Calculated properties

| crystal | space group | case | theory | remark | result |
|---|---|---|---|---|---|
| Ru<sub>2</sub>Ga | No. 11 | - | r²SCAN | - | DOS within ~0.4 eV of E<sub>F</sub> 0.751 states/eV per atom |
| ordered Hf<sub>0.2</sub>Ti<sub>0.8</sub>C | No. 166 | neutral Vac<sub>Ti</sub> (site 2 of 2), 40 atoms per supercell | r2SCAN+SOC | - | DOS within ~0.4 eV of E<sub>F</sub> 0.243 states/eV per atom |
| Sc<sub>4</sub>RhPd<sub>3</sub> | No. 123 | Ni<sub>Pd</sub> (next to 6 Pd and 8 Sc), on 1 of 12 sublattice sites | r2SCAN+rVV10 | - | DOS within ~0.4 eV of E<sub>F</sub> 0.605 states/eV per atom |
| MoCoNi<sub>2</sub> | No. 139 | neutral H<sub>i</sub>, 36 atoms per supercell | GGA-PBEsol | - | DOS within ~0.4 eV of E<sub>F</sub> 1.002 states/eV per atom |
| Ti<sub>2</sub>TaMoC<sub>3</sub> | No. 2 | - | GGA-PBEsol | - | DOS within ~0.4 eV of E<sub>F</sub> 0.427 states/eV per atom; energy relative to the composition-weighted average of Ti<sub>2</sub>Ta<sub>2</sub>C<sub>3</sub> and Ti<sub>2</sub>Mo<sub>2</sub>C<sub>3</sub> in their C2/m forms 6.614 meV per atom |
| ScCoCuIn | No. 216 | neutral Vac<sub>Cu</sub>, 32 atoms per supercell | GGA-PBEsol | - | DOS within ~0.4 eV of E<sub>F</sub> 0.750 states/eV per atom |
| ScAu<sub>2</sub>Zn | No. 225 | Nb<sub>Sc</sub>, with 12.5% niobium | r2SCAN+SOC | - | DOS within ~0.4 eV of E<sub>F</sub> 0.439 states/eV per atom |
| TaNbCAs | No. 187 | Si<sub>As</sub> (next to 6 Nb), on 1 of 8 sublattice sites | r2SCAN+rVV10 | - | DOS within ~0.4 eV of E<sub>F</sub> 0.309 states/eV per atom |
| FePdP | P4/nmm | As substituting for P, 1 in 8 | r²SCAN | doubtful: the cells may be in different spin or electronic states, so their differences needn't come from the stated change | DOS within ~0.4 eV of E<sub>F</sub> 0.560 states/eV per atom |
| ordered Ga<sub>0.4</sub>Al<sub>0.6</sub> | No. 166 | neutral Al<sub>i</sub>, 65 atoms per supercell | mBEEF | - | DOS within ~0.4 eV of E<sub>F</sub> 0.356 states/eV per atom |
| Y<sub>4</sub>P<sub>3</sub>Se | No. 139 | neutral P<sub>i</sub>, 32 atoms per supercell | r2SCAN+SOC | - | DOS within ~0.4 eV of E<sub>F</sub> 0.239 states/eV per atom |
| CoCrAs2 | Pmn21 | - | PBEsol+SOC | - | DOS within ~0.4 eV of E<sub>F</sub> 0.714 states/eV per atom; max. atomic spin moment m<sub>s</sub> 2.395 Bohr magnetons; maximum magnitude of the site-projected orbital moment 0.028 Bohr magnetons |
| YbCu<sub>4</sub>Al<sub>8</sub> | No. 71 | neutral Vac<sub>Al</sub> (14-fold site), 26 atoms per supercell | r²SCAN | doubtful | DOS within ~0.4 eV of E<sub>F</sub> 0.767 states/eV per atom |
| FePt3Ni12 | Fmmm | Au substituting for Ni (next to 8 Ni and 4 Pt), 1 in 24 | GGA-PBEsol | - | DOS within ~0.4 eV of E<sub>F</sub> 1.321 states/eV per atom; DOS spin polarization near E<sub>F</sub> -49.86 %; total magnetic moment per cell 22.44 Bohr magnetons; max. atomic spin moment m<sub>s</sub> 2.947 Bohr magnetons |
| HfNi<sub>4</sub>Au | No. 216 | Co<sub>Ni</sub>, on 1 of 16 sublattice sites | HSE | - | DOS within ~0.4 eV of E<sub>F</sub> 0.386 states/eV per atom; DOS spin polarization near E<sub>F</sub> -7.06 %; total magnetic moment per cell 6.964 Bohr magnetons; max. atomic spin moment m<sub>s</sub> 2.033 Bohr magnetons |
| Y<sub>5</sub>Ni<sub>2</sub>Bi | No. 69 | - | vdW-DF2 | - | DOS within ~0.4 eV of E<sub>F</sub> 1.076 states/eV per atom |
| CoNb3S6 | P6322 | Sn substituting for Nb (site 1 of 2), 1 in 12 | HSE | doubtful: a missing or small moment may come from starting with too little spin, or none | DOS within ~0.4 eV of E<sub>F</sub> 0.222 states/eV per atom |
| η2-AlCu | - | Bi replacing Al (next to 5 Al and 6 Cu), substituted fraction x = 1/15 | r2SCAN+SOC | - | DOS within ~0.4 eV of E<sub>F</sub> 0.235 states/eV per atom |
| HfRhAs | No. 62 | - | optB88-vdW | - | DOS within ~0.4 eV of E<sub>F</sub> 0.260 states/eV per atom |
| Hf<sub>3</sub>Nb<sub>2</sub>Mo<sub>3</sub>C<sub>4</sub> | No. 156 | - | HSE | - | DOS within ~0.4 eV of E<sub>F</sub> 0.546 states/eV per atom |
| Mg<sub>2</sub>ScTi<sub>3</sub>S<sub>8</sub> | No. 166 | - | N12 | - | DOS within ~0.4 eV of E<sub>F</sub> 0.755 states/eV per atom |
| Zr<sub>2</sub>VCo<sub>3</sub> | No. 166 | - | optB88-vdW | - | DOS within ~0.4 eV of E<sub>F</sub> 1.076 states/eV per atom |
| V<sub>3</sub>TeSe<sub>5</sub> | No. 8 | - | LDA | - | DOS within ~0.4 eV of E<sub>F</sub> 0.618 states/eV per atom |
| HfZr4TiN6 | P4mm | Se substituting for N (site 6 of 6), 1 in 24 | GGA-PBEsol | - | DOS within ~0.4 eV of E<sub>F</sub> 0.360 states/eV per atom |
| MgSc<sub>4</sub>Ir<sub>2</sub>Cu | No. 166 | neutral Vac<sub>Ir</sub>, 32 atoms per supercell | HSE | - | DOS within ~0.4 eV of E<sub>F</sub> 0.521 states/eV per atom |
| SrAu<sub>2</sub>Ga<sub>2</sub> | No. 129 | - | r²SCAN | - | DOS within ~0.4 eV of E<sub>F</sub> 0.421 states/eV per atom |
| W | Pm-3n | Zn substituting for W (12-fold site), 1 in 32 | SG4 | - | DOS within ~0.4 eV of E<sub>F</sub> 0.448 states/eV per atom |
| purple plague (gold dialuminide) | - | Sb<sub>Al</sub>, on 1 of 16 sublattice sites | LDA | - | DOS within ~0.4 eV of E<sub>F</sub> 0.268 states/eV per atom |
| Y<sub>2</sub>Pt<sub>3</sub>CuGa<sub>4</sub> | No. 115 | neutral Y<sub>i</sub>, 30 atoms per supercell | BEEF-vdW | - | DOS within ~0.4 eV of E<sub>F</sub> 0.481 states/eV per atom |
| Mg<sub>2</sub>RhIn<sub>3</sub> | No. 51 | - | WC | - | DOS within ~0.4 eV of E<sub>F</sub> 0.342 states/eV per atom |
| Zr3AlC2 MAX phase | P63/mmc | Ca substituting for Zr (6-fold site), 1 in 18 | r2SCAN+SOC | - | DOS within ~0.4 eV of E<sub>F</sub> 0.293 states/eV per atom |
| HfZrSnN | No. 187 | neutral Zr<sub>Hf</sub>, 32 atoms per supercell | r²SCAN | - | DOS within ~0.4 eV of E<sub>F</sub> 0.423 states/eV per atom |